{"compound": "an O vacancy near the interface of Si4O5N2 on Si(001)", "system": "1.3 Å into the Si from interface 2, total charge 0, reaction: Si-Si + H2 → Si-H + H-Si", "method": "r²SCAN+rVV10", "remark": "one path at one site in one model; not checked against measurements", "formation energy of the initial state from the neutral site and gas-phase H₂ [eV]": 0.40, "energy of the transition state with respect to the neutral site plus free H₂ [eV]": 1.39, "final-state energy, E_FS, with the bare neutral site and H₂ in the gas phase as the energy zero [eV]": -0.03}
{"compound": "O vacancy close to the GaN(0001)/Al₂SiO₅ interface", "system": "0.8 Å into the amorphous Al2SiO5 from interface 1, the Ga face, (0001), of GaN against Al2SiO5, total charge 0, reaction: the O vacancy + H2 → 2 H on its cations", "method": "HSE06", "remark": "one path at one site in one model; the reactants have a lower arrangement; not checked against measurements", "formation energy of the initial state from the neutral site and gas-phase H₂ [eV]": 1.02}
{"compound": "vacant O site near the interface of SiO₂ on the (001) surface of Si₀.₅Ge₀.₅ strained to Si", "system": "2.0 Å into the amorphous SiO2 from interface 1, total charge 0, reaction: Si-Si + H2 → Si-H + H-Si", "method": "r2SCAN", "remark": "one path at one site in one model; may include a change elsewhere in the stack; not checked against measurements", "formation energy of the initial state from the neutral site and gas-phase H₂ [eV]": 0.21, "energy of the transition state with respect to the neutral site plus free H₂ [eV]": 2.01, "final-state energy, E_FS, with the bare neutral site and H₂ in the gas phase as the energy zero [eV]": -0.34}
{"compound": "near-interface Al-O bond (regular, non-defective) in the Al₂O₃/In₀.₅Ga₀.₅As(001) stack with the As-terminated substrate", "system": "1.7 Å into the amorphous Al2O3 from interface 1, the upper As-terminated (001) face of In0.5Ga0.5As against Al2O3, total charge 0, reaction: Al-O + H2 → Al-H + H-O", "method": "r²SCAN+rVV10", "remark": "one path at one site in one model; may include a change elsewhere in the stack; not checked against measurements", "formation energy of the initial state from the neutral site and gas-phase H₂ [eV]": 0.73, "energy of the transition state with respect to the neutral site plus free H₂ [eV]": 1.69, "final-state energy, E_FS, with the bare neutral site and H₂ in the gas phase as the energy zero [eV]": 0.17}
{"compound": "an O vacancy near the interface of amorphous Hf0.5Zr0.5O2 on amorphous SiO2", "system": "5.4 Å into the amorphous SiO2 from interface 1, total charge 0, reaction: Si-Si + H2 → Si-H + H-Si", "method": "HISS", "remark": "one path at one site in one model; not checked against measurements", "formation energy of the initial state from the neutral site and gas-phase H₂ [eV]": -0.02, "energy of the transition state with respect to the neutral site plus free H₂ [eV]": 3.48}
{"compound": "V_O near the interfaces of SiO₂ on polar-terminated Al₀.₂₅Ga₀.₇₅N", "system": "5.9 Å into the amorphous SiO2 from interface 1, the metal face, (0001), of Al0.25Ga0.75N against SiO2, total charge 0, reaction: among the atoms of Si-Si + H2, a step that breaks H-H and forms Si-H and Si-H", "method": "HSE06", "remark": "one path at one site in one model; may include a change elsewhere in the stack; the reactants have a lower arrangement; not checked against measurements", "formation energy of the initial state from the neutral site and gas-phase H₂ [eV]": 0.27}
{"compound": "an O vacancy near the interface of La-doped HfO2/SiO2 on Si(001)", "system": "1.8 Å into the amorphous HfO2 from interface 2, the first interface of SiO2 with HfO2, total charge 0, reaction: among the atoms of the O vacancy + H2, a step that breaks La-H, Hf-H and Hf-H and forms La-H, Hf-H and Hf-H", "method": "r²SCAN+rVV10", "remark": "one path at one site in one model; not checked against measurements", "formation energy of the initial state from the neutral site and gas-phase H₂ [eV]": -1.55, "final-state energy, E_FS, with the bare neutral site and H₂ in the gas phase as the energy zero [eV]": -1.55}
{"compound": "defect-free Hf-O bonding site near the interface of an a-HfO₂ film on a-SiO₂ (model 2)", "system": "0.9 Å into the amorphous HfO2 from interface 1, total charge 0, reaction: among the atoms of Hf-O + H2, a step that breaks Hf-O and H-H and forms Hf-O, Hf-H, Hf-O and O-H", "method": "r2SCAN", "remark": "one path at one site in one model; may include a change elsewhere in the stack; not checked against measurements", "formation energy of the initial state from the neutral site and gas-phase H₂ [eV]": 1.23}
{"compound": "an O vacancy near the interface of amorphous SiO2 on β-Ga2O3(-201)", "system": "1.7 Å into the β-Ga2O3 from interface 1, total charge 0, reaction: the O vacancy + H2 → 2 H on its cations", "method": "r²SCAN+rVV10", "remark": "one path at one site in one model; the start was held apart, and is no minimum; not checked against measurements", "formation energy of the initial state from the neutral site and gas-phase H₂ [eV]": 1.18}
{"compound": "regular Si-N bond near the Si₃N₄/Si(001) interface", "system": "1.7 Å into the amorphous Si3N4 from interface 2, total charge 0, reaction: among the atoms of Si-N + H2, a step that breaks H-H and forms Si-H and N-H", "method": "HISS", "remark": "one path at one site in one model; not checked against measurements", "formation energy of the initial state from the neutral site and gas-phase H₂ [eV]": 0.78, "final-state energy, E_FS, with the bare neutral site and H₂ in the gas phase as the energy zero [eV]": 2.20}
{"compound": "normal Si–N bond at the polar-face nitrided SiO₂/4H-SiC interfaces", "system": "1.2 Å into the 4H-SiC from interface 2, the C face, (000-1), of 4H-SiC against nitrided SiO2, total charge 0, reaction: Si-N + H2 → Si-H + H-N", "method": "HSE06", "remark": "one path at one site in one model; not checked against measurements", "formation energy of the initial state from the neutral site and gas-phase H₂ [eV]": 0.38, "energy of the transition state with respect to the neutral site plus free H₂ [eV]": 2.12, "final-state energy, E_FS, with the bare neutral site and H₂ in the gas phase as the energy zero [eV]": 1.35}
{"compound": "a regular As-As bond near the interface of Al2O3 on As-terminated GaAs(001)", "system": "1.5 Å into the GaAs from interface 2, the lower As-terminated (001) face of GaAs against Al2O3, total charge 0, reaction: among the atoms of As-As + H2, a step that breaks As-As, As-H, As-H, O-Al and Al-H and forms As-H, As-H and As-H", "method": "RPBE", "remark": "one path at one site in one model; not checked against measurements", "formation energy of the initial state from the neutral site and gas-phase H₂ [eV]": 0.61, "final-state energy, E_FS, with the bare neutral site and H₂ in the gas phase as the energy zero [eV]": 0.35}
{"compound": "an O vacancy near the interface of amorphous Al2O3 on ZnO(11-20)", "system": "2.3 Å into the ZnO from interface 1, total charge 0, reaction: the O vacancy + H2 → 2 H on its cations", "method": "r²SCAN+rVV10", "remark": "one path at one site in one model; not checked against measurements", "formation energy of the initial state from the neutral site and gas-phase H₂ [eV]": 1.61, "final-state energy, E_FS, with the bare neutral site and H₂ in the gas phase as the energy zero [eV]": 0.49}